First-principles data

transition-state theory on optB88-vdW//r2SCAN+rVV10 gives the reaction O-H* + Ru(C6H6)(chd) → O-Ru(C6H6)(chd·H)* (Ru(C6H6)(chd) = (benzene)(1,3-cyclohexadiene)ruthenium) at a full inhibitor layer of acetic acid (bound by AcOH + OH* → C2H3O2* + H2O; 0.7 per nm²) on methyl-functionalized amorphous SiO2 (model of SiOCH) with 2.8 Si-CH3/nm² and 1.4 OH/nm² (1.45 nm² cell, gas at 10 Pa) (remark: not checked against measurements; a spectator ligand has slipped on or left its metal; from a constrained structure, not a true saddle; one patch of a glass that a learned potential made; the product can fall back, so it assumes a further step that takes 1 s; the slab may have a lower form; with estimated vibrations) a common logarithm of the net per-site reaction rate in s⁻¹ at 150 °C, competition from other reactions ignored of -21.3, a common logarithm of the net per-site reaction rate in s⁻¹ at 250 °C, competition from other reactions ignored of -20.2 and a common logarithm of the net per-site reaction rate in s⁻¹ at 350 °C, competition from other reactions ignored of -19.5.